Calculated properties

Crystal & Symmetry & System & Functional & Remark & Result \\
\hline
amorphous In-Ga-Zn-O (In:Ga:Zn = 2:1:3) & - & Zn atom (bonded to 4 O at 1.94 to 2.04 Å), pristine structure from quench run 4 & DFT (r2SCAN) & such values missed their lab check; a learned potential made the glass & C_Q (e²qQ/h) of ⁶⁷Zn -21.2 MHz; asymmetry parameter η of the electric field gradient tensor 0.45 \\
gallium zinc oxide (amorphous, 5 Ga per 1 Zn) & - & O atom (bonded to 3 Ga; 2.72 Å from the defect) at an O vacancy holding one H (charge -1; as H on metal; the missing O was bonded to 3 Ga; nearest metals Ga at 1.5 Å, Ga at 1.5 Å, Ga at 1.8 Å, Ga at 3.3 Å and Ga at 3.5 Å) & HSE06 on r2SCAN geometries & such values missed their lab check; a learned potential made the glass; metals trap two of the electrons & nuclear quadrupole coupling constant C_Q of ¹⁷O 5.72 MHz \\
GaN & - & B-P pair (B$_{\mathrm{Ga}}$–P$_{\mathrm{N}}$), charge 0, Cs symmetry, local vibrational mode: the 5th highest of 7, in a phonon gap & DFT (r2SCAN) & - & mode KE fraction on one P (1.96 Å from defect B) 0.34; mode kinetic energy fraction on N at 1.64 Å from the defect B atom (higher value of 2 such neighbors) 0.14; mode kinetic energy fraction on the defect B 0.13; fraction of the mode's kinetic energy on an N atom 1.64 Å from the defect's B (smaller fraction of 2 such atoms) 0.12; mode kinetic energy fraction on the larger contributor of 2 nearby Ga atoms 0.06; squared amplitude of the normalized mass-weighted eigenvector on a nearby Ga atom (smaller value of 2 such atoms) 0.06 \\
monoclinic HfO$_{2}$ & P2$_{1}$/c, no. 14 & vacancy-H pair (Vac$_{\mathrm{O}}$–H$_{\mathrm{i}}$), O site with 3 Hf ligands, mean bond length 2.08 Å, net spin moment 1 μB when the charge is 0 and 0 μB when it is -1, metastable geometry at charge -1 & HISS & one charge is never the lowest (negative U); one vibration describes it poorly; such values missed their lab check & Huang–Rhys factor S for relaxation in charge state 0 from the geometry of charge state -1 38; 1D effective phonon energy ħΩ, charge 0, 0/-1 CCD 43 meV; Huang–Rhys factor S for relaxation in charge state -1 from the geometry of charge state 0 24; 1D effective phonon energy ħΩ, charge -1, 0/-1 CCD 40 meV \\
single Pt adatom on Pt(111) under 3% biaxial tensile strain & - & - & transition-state theory on PBEsol & not checked against measurements & k$_{hop}$ per path along the easiest direction (T = 25 °C) 150000 s⁻¹; k$_{hop}$ per path along the easiest direction (T = 100 °C) 4.3e+06 s⁻¹; k$_{hop}$ per path along the easiest direction (T = 250 °C) 1.9e+08 s⁻¹; k$_{hop}$ per path along the easiest direction (T = 400 °C) 1.6e+09 s⁻¹ \\
one S atom on free-standing monolayer h-BN with an O-substituted single B vacancy (its 3 rim atoms replaced by O) & - & - & transition-state theory on HSE06-D3(BJ) on r2SCAN+rVV10 geometries & not checked against measurements; bonds of the sheet break open; the atom probably desorbs more easily than it passes; rough, by a factor of ten or more; no tunnelling & log10 k (k in s⁻¹) for crossing the sheet's penetration barrier at 25 °C, starting from the landing site -31.4; log10 k (k in s⁻¹) for crossing the sheet's penetration barrier at 400 °C, starting from the landing site -7.3 \\
diamond (C) & - & B–vacancy pair (B$_{\mathrm{C}}$–Vac$_{\mathrm{C}}$), net magnetization 2 μB (q = -1), 1 μB (q = -2) & DD-r2SCAN & the pair isn't bound at some charges; from an extrapolated curve; such barriers missed their lab check, and real ones can be far lower & classical activation energy for electron capture at charge -1, from the CC diagram 1.29 eV \\
HfSiO$_{4}$ & I4$_{1}$/amd, no. 141 & Al-H pair (Al$_{\mathrm{Si}}$–H$_{\mathrm{i}}$), charge -1, spin 1/2, about C1 symmetry, nucleus: O with 1 Si at 1.64 Å and 2 Hf at 2.10 to 2.32 Å, 1.92 Å from the atom with the most spin & PBEsol on HSE06 geometries & this charge is never the stable one & isotropic ¹⁷O HFCC -51.4 MHz; anisotropic part b of the ¹⁷O hyperfine interaction (A∥ = a$_{iso}$ + 2b) -20.2 MHz; e²qQ/h for ¹⁷O -2.38 MHz; net spin within the atom's Voronoi cell 0.120 electrons \\
aqueous conversion of [WO3(C3H4O3)]²⁻ (distorted trigonal bipyramidal, singlet, ligand bound by 1 alcohol O and 1 carboxyl O) to [WO2(C3H4O3)(OH)2]²⁻ (octahedral, singlet, ligand bound by 1 alcohol O and 1 carboxyl O) & - & balanced by liquid water; ligand, in any protonation state: L-lactate & r2SCAN-D4/SMD//B3LYP-D4 with no outer waters & not checked against measurements & standard free energy change ΔG° at 25 °C 13.0 kJ/mol \\
titanium grain boundary diffusion in fcc aluminum at the Σ9 (221)[1-10] symmetric tilt GB & - & - & DFT-PBEsol & the same calculation in r2SCAN missed its lab check & Q = E$_{f}$ + E$_{m}$ along [1-10] (E$_{f}$ = 0 if no defect must form) 1.24 eV; Q = E$_{f}$ + E$_{m}$ along [11-4] (E$_{f}$ = 0 if no defect must form) 1.47 eV; activation energy in the easiest direction minus the bulk value -1.02 eV; activation energy in the easiest direction minus the bulk value, plus the segregation energy -0.93 eV \\
siloxane-terminated α-quartz SiO$_{2}$(0001), bare & - & etch step (*O)2SiF2 + HF(g) + H2O(g) → (*O)SiF3 + *OH + H2O(g) (HF breaking the Si-O back bond, with H2O as the proton's relay; once the site has reacted with 2 HF), 1.44 nm² surface cell & HSE06-D3(BJ)//r2SCAN+rVV10 with a ωB97M-V cluster correction & not checked against measurements; a better way to the gas may need less & E$_{des}$ of the gaseous product 0.57 eV \\
single Cr atom adsorbed at the B step edge (triangular microfacet) of Ru(0001) & - & - & RPBE & the same calculation in r2SCAN+rVV10 missed its lab check on barriers; functionals disagree on its spin & migration barrier along the step bottom, by hopping 0.194 eV; E$_{hop}$ for descent over the step (from the upper edge) 0.479 eV \\
c-In$_{2}$O$_{3}$ & - & Al-N pair (Al$_{\mathrm{In}}$–N$_{\mathrm{O}}$), charge +2, spin 1/2, on the In site with 6 O at a mean 2.19 Å, about C1 symmetry, nucleus: In with 6 O at 2.13 to 2.36 Å, 3.34 Å from the atom with the most spin & DD-PBE0 on HSE06 geometries & - & quadrupolar coupling constant C$_{Q}$ of ¹¹⁵In 196 MHz; net spin within the atom's Voronoi cell 0.010 electrons \\
AlN & - & Al self-interstitial (Al$_{\mathrm{i}}$), total magnetic moment 1 μB for q = 0 and 0 μB for q = -1, metastable configuration at q = -1 & HISS + one-dimensional multiphonon theory with HSE06 coupling & depends on where the coupling is taken; such values missed their lab check badly, and real capture can be far faster & direct non-radiative multiphonon capture cross-section for electrons at 300 K, defect initially in charge state 0 7.1e-18 cm² \\
the gas-phase dissociative ionization e⁻ + Ni(MeCp)F → Ni(MeCp) + F⁺ + 2 e⁻ & - & - & CCSD(T)//ωB97X-D3(BJ) & not checked against measurements & thermochemical reaction threshold ΔE(0 K) 22.62 eV \\
clean Rh(111) & - & surface Rh atom (bonded to 9 Rh, and to C of the adsorbate; 0.2 Å above the adsorbate-free surface's top heavy atom) beside reacted Cr(CO)6 (split into C4CrO4 (on Rh) and 2 × CO (on Rh)), coverage = 1.01/nm2 & r2SCAN+rVV10 & other products may be lower & smallest bond length d(Rh–Rh) 2.66 angstrom; upper end of the Rh–Rh bond-length range 2.79 angstrom; d(Rh–C_ads) 1.83 angstrom \\
transition state of the gas-phase protolysis Ta(N(CH3)2)5 + N2H4 → Ta(N(CH3)2)4(NH2NH) + HN(CH3)2 & - & along the singlet reaction coordinate & ωB97X-D3(BJ) & - & forming H–N bond length 1.34 angstrom; BO_Mayer(H–N) of the forming bond 0.37 \\
NiF$_{2}$(ads) → NiF(ads) + F(ads) on NiSi(010) (Ni/Si termination, b < a < c) & - & - & optB88-vdW//rev-vdW-DF2 & this method puts whole depositions too far uphill & ΔE of reaction with adsorbates at infinite separation -1.49 eV \\
F/NH-terminated a-Si$_{3}$N$_{4}$ (4.3 F/nm², 4.3 NH/nm²) & - & etch step (*N)SiF3 + CF4(g) → *N(CF3) + SiF4(g) (CF4 breaking the last Si-N back bond; once the site has reacted with 2 HF), reacting Si initially has nearest neighbors F at 1.57, 1.58 and 1.58 Å and N at 1.67 Å and loses its bond to the one at 1.67 Å, 1.16 nm² cell & rev-vdW-DF2//r2SCAN+rVV10 & not checked against measurements; one patch of a glass that a learned potential made; one site of one small amorphous model; the surface is metastable, as it has a lower form & energy of adsorption before reaction (negative = favourable) -0.31 eV \\
gas-phase conversion of TaCl$_{5}$ to Ta(CH$_{3}$S)Cl$_{4}$ via protonolysis by CH$_{3}$SH with release of HCl & - & - & transition-state theory with Eckart tunneling on PBE0-D3(BJ)//ωB97X-D3(BJ) & the same calculation in ωB97M-V missed its lab check on rates & log10 k at 100 °C (high-pressure limit, k in cm³ molecule⁻¹ s⁻¹) -15.9; log10 k at 200 °C (high-pressure limit, k in cm³ molecule⁻¹ s⁻¹) -15.5; log10 k at 300 °C (high-pressure limit, k in cm³ molecule⁻¹ s⁻¹) -15.2; log10 k at 400 °C (high-pressure limit, k in cm³ molecule⁻¹ s⁻¹) -15.0 \\
the reactant complex of the gas-phase protolysis Ir(CH2CHCHCH2)Cp + HCl → Ir(CH2CHCHCH2)Cl + CpH & - & singlet & r2SCAN-D4//ωB97X-D3(BJ) & not checked against measurements & enthalpy relative to the separated reactants at 298 K -36.6 kJ/mol \\
gaseous SiCl3(iPr-amd) & - & name: trichloro(N,N'-diisopropylacetamidinato)silane & ωB97M-V//ωB97X-D3(BJ) & not checked against measurements & ionization energy without geometry relaxation 8.67 eV; adiabatic IP 8.25 eV; EA_ad 0.35 eV; anion vertical detachment energy 1.75 eV \\
the gas-phase dissociative ionization e⁻ + BMe3(NHMe2) → BMe3 + HNMe2⁺ + 2 e⁻ & - & - & CCSD(T)//ωB97X-D3(BJ) & not checked against measurements & thermochemical reaction threshold ΔE(0 K) 9.13 eV \\
Pca2_1 Hf$_{0.5}$Zr$_{0.5}$O$_{2}$(111) ferroelectric capacitor with Rh(111) electrodes under short-circuit boundary conditions & - & 6 cation planes thick, ordered alloy, fcc Rh strained to fit the film, abrupt single-domain model, polarization counted from cubic fluorite, polarized from bottom to top, with one O vacancy just above cation plane 1 from the bottom (by its place in the cubic fluorite), on a site that is threefold in the bulk, one per 45 Å², neutral cell & r2SCAN+rVV10 & not checked against measurements; the vacancy moved to another sort of site, and these values are for that one & post-relaxation distance from the vacant lattice site to the closest Zr 2.08 angstrom; post-relaxation distance from the vacant lattice site to the closest Rh 1.71 angstrom; post-relaxation distance from the vacant lattice site to the closest O 2.16 angstrom; post-relaxation distance from the vacant lattice site to the closest Hf 2.07 angstrom \\